Calculated properties

Ca2PtCuAl4 [Amm2] | DFT (PBEsol) | bulk modulus K: 66 GPa
FeIr3Ta2 [Cmmm, orthorhombic], lattice fixed to that of V2FeIr3 | DFT (r2SCAN) | bulk modulus K: 437 GPa
ordered Mg0.75Zn0.25Se0.5Te0.5 [Pmm2, orthorhombic] | PET-OMAD-S (machine-learned potential) | bulk modulus K: 42 GPa
AgGa2LiSe4 [I-4, tetragonal] | hybrid DFT (HSE06) | bulk modulus K: 46 GPa